Calculated properties

Q: What does DFT (PBEsol) give for Ga$_{3}$Al$_{3}$NP$_{3}$As$_{2}$ (#6)?
A: The V/N is 19 A^3/atom.

Q: What does hybrid DFT (HSE06) give for the strontium magnesium palladium germanide SrMgPdGe$_{2}$ (#119)?
A: The theoretical bandgap is 0.0 eV.

Task: estimate the HSE03+SOC result for the (11-20) surface of GaAl3N3As (P3m1) (8.2 Å film).
Answer: conduction band minimum below the vacuum level 3.6 eV

Q: What does hybrid DFT (HSE06) give for a Pb$_{W}$ center in MoPt2-type Pt$_{2}$W (1-in-9 replacement)?
A: The substitutional energy is 1.9 eV.

Task: estimate the r2SCAN+D3(BJ)-ATM result for fluorite-type Sn$_{2}$Pt.
Answer: electronic DOS in a window of about ±0.4 eV centered on the Fermi energy 0.321 states/eV per atom

Task: estimate the r2SCAN-L result for the calcium gold aluminum silicide CaAu$_{4}$Al$_{8}$Si (#99).
Answer: electronic DOS in a window of about ±0.4 eV centered on the Fermi energy 0.275 states/eV per atom

Q: What does rVV10 give for InBi2Se4 (R-3m)?
A: The V/N is 29 A^3/atom.

Task: estimate the DFT (r2SCAN) result for a neutral Va$_{Ti}$ center in titanium gold carbide Ti$_{3}$AuC (#221) (calculated in a cell of 40 atoms).
Answer: average outward displacement of the defect's nearest neighbors 0.007 Å and maximum atomic displacement in the host lattice 0.155 Å

Q: What does DFT (r2SCAN) give for a neutral Zn$_{S}$ center (next to 1 Cd and 3 Zn) in Zn$_{3}$CdS$_{2}$Te$_{2}$ (#6) (calculated in a cell of 32 atoms)?
A: The average outward displacement of the defect's nearest neighbors is 0.069 Å and the maximum atomic displacement in the host lattice is 0.647 Å.

Q: What does DFT (PBEsol) give for a Ti$_{Sc}$ center in yttrium scandium arsenide Y$_{4}$ScAs$_{5}$ (#87) (1-in-4 replacement)?
A: The electronic DOS in a window of about ±0.4 eV centered on the Fermi energy is 0.176 states/eV per atom.

Q: What does DFT (PBEsol) give for a neutral Te$_{Ni}$ center in NiTeO$_{2}$ (#166) (calculated in a cell of 32 atoms) (remark: doubtful)?
A: The total spin moment per cell is 1.874 μ_B.

Q: What does MACE-MPA-0+D3(BJ) (machine-learned potential) give for the cadmium mercury sulfide Cd$_{5}$Hg$_{7}$S$_{12}$ (#6)?
A: The V/N is 26 A^3/atom.

Task: estimate the DFT (LDA) result for intermetallic Sr$_{2}$Bi$_{3}$ (#71) (remark: doubtful: it includes the strain energy of another functional's geometry).
Answer: formation enthalpy -0.8 eV/atom

Task: estimate the GAM result for a neutral Va$_{Ga}$ center (next to 4 Sb) in Ga$_{2}$In$_{5}$AsSb$_{6}$ (#8) (calculated in a cell of 42 atoms) (remark: doubtful).
Answer: total spin moment per cell 0.970 μ_B and largest single-site spin moment (m$_{max}$) 0.105 μ_B

Q: What does r2SCAN+D3(BJ) give for a (010)-oriented surface of calcium bismuth oxide CaBiO$_{3}$ (#14) (12.0 Å thin film)?
A: The E$_{vac}$ − E$_{VBM}$ is 5.7 eV.

Task: estimate the SevenNet-0 (machine-learned potential) result for the hafnium zirconium titanium nitride Hf$_{6}$ZrTiN$_{2}$ (#225).
Answer: bulk modulus K 185 GPa

Task: estimate the hybrid DFT (HSE06) result for PbClBr (Pnma).
Answer: unit cell dimension a 7.898 Å, unit-cell parameter b 4.619 Å and cell parameter along the c axis 9.501 Å

Task: estimate the r2SCAN+rVV10 result for a neutral Va$_{F}$ center in RuBaO$_{4}$F (#12) (calculated in a cell of 28 atoms).
Answer: total spin moment per cell 5 μ_B and largest single-site spin moment (m$_{max}$) 0.564 μ_B

Task: estimate the hybrid DFT (HSE06) result for a neutral Li-on-Ca antisite in LiCaAs (P4/nmm) (24-atom cell).
Answer: theoretical largest spacing between adjacent energy levels near the Fermi level 1.813 eV and theoretical HOMO-LUMO gap 0.000 eV

Task: estimate the DFT (PBEsol) result for a Si$_{Al}$ center in zirconium niobium aluminum carbide ZrNbAlC (#164) (1-in-8 replacement).
Answer: electronic DOS in a window of about ±0.4 eV centered on the Fermi energy 0.375 states/eV per atom

Q: What does DFT (r2SCAN) give for intermetallic Ca$_{2}$Ag(110) surface (#62) (3.5 Å thin film)?
A: The E$_{vac}$ − E$_{F}$ is 2.7 eV.

Q: What does HSEsol+SOC give for a 2D sheet of HBiSe$_{2}$O$_{6}$ (#9) (3-layer-thick film)?
A: The theoretical direct band gap is 3.849 eV and the reciprocal of the direction-averaged inverse hole effective mass is 2.051 m0.

Q: What does SOGGA11 give for an In$_{Au}$ center (site 2 of 2) in intermetallic Sr$_{5}$Au$_{2}$Ag (#69) (1-in-8 replacement)?
A: The electronic DOS in a window of about ±0.4 eV centered on the Fermi energy is 0.777 states/eV per atom.

Task: estimate the DFT (r2SCAN) result for Mg3Al2Pb10S15 (P1) (close pair).
Answer: theoretical largest spacing between adjacent energy levels near the Fermi level 0.383 eV and theoretical HOMO-LUMO gap 0.000 eV